Calculated properties

PBEsol gives Ca₂PbBiO₆ (R3) (biaxial ε∥ = -1%, (101̄0) plane) a density of states N(E) averaged over approximately EF ± 0.2 eV of 0.218 states/eV per atom, a strain energy of 1.741 meV atom⁻¹ and an average in-plane normal stress (+ tensile, − compressive) of -1.688 GPa.